Simulation summary

1. gaseous C2HF3, name: trifluoroethylene: binary-encounter-Bethe (BEB) theory on G0W0 levels//ωB97X-D3(BJ) (remark: not checked against measurements) electron-impact TICS at 12 eV 0.119 Å², electron-impact TICS at 15 eV 0.362 Å², electron-impact TICS at 20 eV 1.17 Å², electron-impact TICS at 30 eV 3.31 Å², electron-impact TICS at 50 eV 5.71 Å², electron-impact TICS at 70 eV 6.70 Å²
2. initially bare rutile SnO2(110), after replacing 0.8 O per nm² by 2 F each, 1.29 nm² cell: r²SCAN+rVV10 (remark: sensitive to the slab's thickness) vacuum-referenced VBM of the slab's upper half -8.10 eV, E_CBM − E_vac for the slab's top half -6.67 eV
3. hydroxylated (1̄11)-oriented monoclinic HfO₂ surface with 2.3 × 10¹⁴ terminal and 2.3 × 10¹⁴ bridging OH per cm², band of the O-H stretch of hydrogen-bonded OH bonded to two Hf (one mode per cell) at the reacting site before the step O-H* + O-Hf(OH)3* → (O)2Hf(OH)2* + H2O (earlier: HfCl4 binds at O-H and loses Cl as HCl, then H2O replaces the grafted group's Cl with OH, releasing HCl (three times)), computational cell 1.3 nm² in area: r²SCAN+rVV10 (remark: such values missed their lab check in r2SCAN+rVV10) harmonic frequency ω 3051 cm-1, harmonic wavenumber with deuterium substituted for hydrogen 2226 cm-1
4. β-Si3N4(0001) with 6.0 OH and 6.0 NH per nm², reaction O-H* + ZnEt2 → O-ZnEt* + C2H6 (first ligand exchange), 1.50 nm² cell: r²SCAN+rVV10 (remark: this method missed its lab check on barriers) barrier height referenced to the adsorbed state 0.78 eV, saddle-point energy relative to the separated reactants 0.16 eV, reverse barrier height with respect to the products in their adsorbed state 1.78 eV, effective energy barrier including the desorption step (largest climb from any state to any later state) 0.78 eV
5. interfacial Mg in coherently matched Ir(111)/Ru(0001), 1 solute per 0.77 nm², 1:1 surface unit cell match, twist angle 0°, Ru strain 0.5% and 0.5%: RPBE (remark: the same calculation in r2SCAN missed its lab check; an idealized interface, with no sites tried inside the Ru; the conductor would break within itself first) free-surface minus interface segregation energy per solute atom (Rice-Wang, negative = embrittling), with the solute on the Ir fracture surface -0.67 eV
6. tetragonal Ti₂CN [No. 141], vacancy-mediated migration of Y, atomically ordered alloy, impurity substituting for titanium and paired with a vacant titanium site: r2SCAN (remark: not checked against measurements) binding energy of the solute–vacancy pair (positive values mean binding) 0.14 eV
7. amorphous Ga-Zn oxide (Ga:Zn = 5:1), O atom (bonded to 3 Ga at 1.87 to 1.95 Å) (the higher in coupling of 2 such), defect-free, quenched sample 3: r²SCAN with semicore states (remark: such values missed their lab check; a learned potential made the glass) NQCC C_Q for ¹⁷O 4.83 MHz
8. single Ru adatom on α-cristobalite SiO2(101) with 2.4 OSiMe3 and 2.4 OH per nm², unreacted with the surface: r²SCAN+rVV10 (remark: this method missed its lab check; rests on an intact structure that is metastable against reacting with the surface) adatom adsorption energy vs. free atom, sign chosen so that positive means bound 0.92 eV
9. a-In–Ga–Zn–O with cation ratio In:Ga:Zn = 10:1:1, In atom (with a share of the trapped electrons; neighbours O at 2.17, 2.17, 2.21 and 2.22 Å; nearest metal In at 2.96 Å; 1.8 Å from the defect) at an O vacancy holding one H (charge -1; as H on metal; the missing O was bonded to 3 In; nearest metals In at 1.8 Å, In at 2.2 Å, In at 2.2 Å, In at 2.9 Å and In at 3.6 Å): HSE06 ΔSCF on r²SCAN geometries (remark: not checked against measurements; a learned potential made the glass; it may ionize in a larger cell; metals trap two of the electrons, and in HSE06 such forms are almost never as stable as charge +1; without the cell's charged background, about 0.2 eV higher per unit of positive charge) ΔE_B(In 3d) with respect to the pristine-film In average -0.90 eV
10. β-gallium(III) oxide, Mo substituting for Ga, Ga site with 6 O ligands, mean bond length 2.00 Å, net spin moment 1 μB when the charge is +2 and 2 μB when it is +1: HISS + one-dimensional multiphonon theory with HSE06 coupling (remark: the carrier changes its orbital on the way; from an extrapolated curve; other routes probably dominate; depends on where the coupling is taken; such values missed their lab check badly, and real capture can be far faster) direct MPE electron capture cross section at room temperature (initial charge +2) 3.2e-21 cm²
11. a-In–Ga–Zn–O with cation ratio In:Ga:Zn = 2:3:1, Ga atom (bonded to 5 O; 3.79 Å from the defect) at an O vacancy holding one H (charge -1; as H on metal; the missing O was bonded to 1 In, 2 Ga and 1 Zn; nearest metals In at 1.6 Å, Ga at 2.0 Å, Ga at 2.1 Å, Zn at 2.7 Å and Ga at 3.5 Å): r2SCAN (remark: such values missed their lab check; a learned potential made the glass; it may ionize in a larger cell; metals trap two of the electrons, and in HSE06 such forms are almost never as stable as charge +1) NQCC C_Q for Ga-71 10.7 MHz, electric-field-gradient (EFG) asymmetry η 0.77
12. aqueous-phase H₂O₂/HF oxidation of the Si–Si bond in a SiHF₂-SiH₃ cluster representing silicon, 3 extra explicit H2O, preassociated etchant at 1 mol/L, multistep oxidation: ωB97M-V/C-PCM//B3LYP-D4 (remark: this method missed its lab check; in ωB97M-V/SMD it lies below a neighboring minimum, so is no barrier from that side) relative Gibbs energy of TS1 (Si-O bond forming and H transfer, 25 °C, separated reactants taken as zero) 44.6 kJ/mol
13. a-In–Ga–Zn–O with cation ratio In:Ga:Zn = 3:1:2, O atom (neighbours Ga at 1.88 Å (which has 3 O), Ga at 1.90 Å (4 O), Ga at 1.95 Å (4 O); 2.96 Å from the defect) at an O vacancy with one H 2.2 Å away (charge 0; as H on metal; the missing O was bonded to 2 In and 1 Ga; the metals nearest to the vacant site are Ga at 1.7 Å, In at 2.0 Å, In at 2.4 Å, Ga at 3.4 Å and Zn at 3.5 Å): r2SCAN (remark: a learned potential made the glass; this form is never the stable one in HSE06) s-channel spin population in the atom's projector augmented-wave sphere 0.005 electrons, atomic p spin population (PAW sphere) 0.041 electrons
14. tetragonal tantalum arsenide [No. 109], free-standing (001) slab, 1.17 nm thick,, 8 atomic layers thick, inequivalent surfaces, Ta-terminated top covered by an ordered nitrogen overlayer at 8.4 atoms nm⁻²: r2SCAN N height above the topmost atom of the film 0.96 Å, d_min(N_ads–Ta) 1.97 Å
15. the reaction Co(CO)3(NO)* → Co(CO)2(NO)* + CO* on Al/Co-terminated CoAl(110) precovered with 3.3 C2H5 per nm², 0.91 nm² cell: rev-vdW-DF2 (remark: the saddle has no imaginary mode on a rigid slab; further bonds break past the saddle) d_TS(Co-C), breaking bond 2.33 Å, transition-state net Bader charge of the adsorbate -2.23 e, E_ZPE(TS) − E_ZPE(IS) -0.01 eV
16. homogeneous gas-phase protolytic reaction between Hf(OH)₃F and H₂O producing Hf(OH)₄ and HF: r²SCAN-D4//ωB97X-D3(BJ) (remark: the same calculation in ωB97M-V missed its lab check on transition metals' reaction enthalpies) ΔH of reaction at 298 K 59.3 kJ/mol
17. monoclinic ZrO2 [P21/c], Sr on Zr's site, net spin 1 μB at charge -1 and 0 μB at charge -2: HSE06 (remark: one charge is never the lowest (negative U); such energies were too low in their lab check) vertical PL energy, conduction band electron captured by the defect at q = -1 2.54 eV
18. F-covered Au(100) at a coverage of 3.0 F atoms/nm², starting from the clean surface, removal of one surface atom as Au(g), periodic surface cell, 1.34 nm² in area: r²SCAN+rVV10 (remark: not checked against measurements; an upper bound) energy of removal at the most favourable site found, using surface ligands where any are needed 4.31 eV
19. wurtzite aluminum nitride [No. 186], B–Hf defect pair (B_Al–Hf_Al), charge +1, atom: N with 1 B at 1.69 Å, 2 Al at 1.94 to 1.95 Å and 1 Hf at 2.05 Å, 1.7 Å from the defect: PBEsol ΔSCF on r²SCAN geometries (remark: such values missed their lab check) N 1s core-electron binding energy shift (ΔCEBE) relative to the pristine lattice 0.73 eV
20. (2×1)-reconstructed Si₀.₅Ge₀.₅(100) surface with each dimer atom terminated by one hydrogen atom, etch step (*Ge)(*Si)Ge(OH)2 + H2O(g) + H2O(g) → (*Si)Ge(OH)3 + *GeH + H2O(g) (H2O breaking the Ge-Ge back bond, with a second H2O as the proton's relay; once the site has reacted with 1 H2O), Ge site (starting bonds O 1.79, O 1.80, Si 2.40, Ge 2.44 Å) whose 2.44 Å bond is broken, cell area 1.22 nm²: RPBE//r²SCAN+rVV10 (remark: r2SCAN+rVV10 missed its lab check on barriers; one random arrangement of the alloy) E_act (adsorbed reactants → TS) 2.45 eV, relative TS energy (separated reactants = 0) 2.04 eV, energy barrier for the back reaction from the adsorbed product complex 1.43 eV
21. zinc-blende aluminum arsenide [No. 216], As vacancy, overall spin moment 1 μB when the defect charge is 0, 0 μB when it is -1: DD-r²SCAN (remark: one charge is never the lowest (negative U); such values missed their lab check) vertical PL energy, conduction band electron captured by the defect at q = 0 0.32 eV, vertical optical ionization energy, electron to the conduction band, initial charge state -1 1.45 eV, E_em for hole capture at q = -1 (vertical, if radiative) 0.90 eV, vertical optical transition energy for hole ionization at q = 0 2.03 eV
22. bare Pnma-NiSi(010) (shortest cell edge along b), C atom (bonded to H and 2 C; one of 2 alike) of adsorbed MgCp2 (with a ligand detached from its metal), surface coverage 0.89 nm⁻²: r²SCAN ΔSCF on r²SCAN+rVV10 geometries (remark: not checked against measurements; the thin slab distorts; the surface is metastable, as it has a lower form; partly dissociated, with a bond stretched by over 18%; at best metastable, as a reacted form is lower) core-level C 1s binding-energy shift (relative to C bonded to H, 2 C and Mg in gaseous MgCp2, after adding the adsorbate-free surface's work function) -0.85 eV, initial-state part of the C 1s shift (relative to C bonded to H, 2 C and Mg in gaseous MgCp2, after adding the adsorbate-free surface's work function) 1.57 eV, final-state (screening) part of the C 1s shift (relative to C bonded to H, 2 C and Mg in gaseous MgCp2, after adding the adsorbate-free surface's work function) -2.42 eV
23. wurtzite indium(III) nitride, B substituting for In, q = +1, 1 unpaired electron, B displaced off-site, phonon–carrier scattering neglected, averaged over directions: r²SCAN + T-matrix and Boltzmann transport (remark: this method missed its lab check on dopants that give free carriers; the defect's scattering is probably a little low; leaves out scattering by the defect's spin or reorientation) lattice heat conductivity for 1 × 10¹⁷ defects per cubic centimetre at room temperature 117 W/(m K), phonon thermal conductivity at room temperature and a defect density of 1 × 10¹⁸ cm⁻³ 114 W/(m K), κ_L at room temperature with 1 × 10¹⁹ defects/cm³ 92.2 W/(m K), lattice thermal conductivity at room temperature for a defect concentration of 1 × 10²⁰ cm⁻³ 45.1 W/(m K), phononic thermal conductivity at room temperature with 1 × 10²¹ defects per cubic centimetre 14.7 W/(m K)
24. low-density non-crystalline InGaZnO₄ (mass density 5.24 g/cm³), O atom (bonded to 1 In and 2 Zn; to 2 In and 2 Zn without the defect; 1.92 Å from the defect) at an O vacancy with one H 2.3 Å away (charge +1; as H on metal; the missing O was bonded to 1 In, 1 Ga and 1 Zn; the metals nearest to the vacant site are In at 2.1 Å, Zn at 2.4 Å, Ga at 3.3 Å, In at 3.5 Å and Zn at 3.7 Å): LAK on r²SCAN geometries (remark: such values missed their lab check; a learned potential made the glass; includes a lasting rearrangement of the glass; the sign means little, as η is near 1) NQCC C_Q for ¹⁷O 5.20 MHz